Simulation summary

crystal & space group & system & functional & volume [Å³ per atom] \\
\hline
trigonal Pb$_{3}$SeTe$_{2}$ & #164 & - & DFT-r2SCAN & 33.0 \\
orthorhombic Nb$_{5}$Pb & #65 & +0.5% biaxial strain in the (010) plane & DFT-PBEsol & 18.5 \\
orthorhombic Ni$_{7}$Ge$_{4}$ & #44 & - & DFT-r2SCAN & 12.0 \\
rhombohedral TiMoCN & #160 & - & DFT (LDA) & 9.6 \\